1. CuTiTeO₆ (No. 15): HSE06 hybrid DFT calculated least direct gap 3.62 eV, calculated band gap with spin-orbit coupling 3.46 eV
2. Y₂Co₂Ge₂C (No. 12): r2SCAN meta-GGA field gradient Vzz (Y) -2.46 ×10²¹ V/m², field gradient's asymmetry (Y) 0.47, field gradient Vzz (Co) 3.68 ×10²¹ V/m², field gradient's asymmetry (Co) 0.33, quadrupole coupling size (Co) 37.4 MHz, highest NQR line (Co) 7.93 MHz
3. K₂CeSb₂S₆ (No. 12): r2SCAN+rVV10 quadrupole coupling size (Sb) 31.5 MHz, highest NQR line (Sb) 8.75 MHz
4. SrMgZnIn₂ (No. 107): r2SCAN meta-GGA colour CIELAB (L*) 81, colour CIELAB (a*) 0.00, colour CIELAB (b*) -3, colour CIELAB (C*) 3
5. Y3Zn4Al2 (C2/m): r2SCAN meta-GGA interband ε2 (3 eV) 10, interband ε2 (5 eV) 8.4
6. Pt₂Cu₃Zn₃ (No. 47): r2SCAN meta-GGA volume 13.1 Å³/atom
7. Cs₄BaF₆ (No. 167): r2SCAN meta-GGA electron density of states mass 0.50 m_e, effective density of conduction states at 300 K 9e+18 per cm³, distance to the next conduction band 0.79 eV, hole mass 14 m_e, hole density of states mass 18 m_e, effective density of valence states at 300 K 2e+21 per cm³
8. BaSrAuP (No. 216): r2SCAN+rVV10 shifted to the HSE06 gap direct absorption at 589 nm 51 per μm, efficiency of an ideal solar cell 0.5 μm thick by direct absorption 21.6 %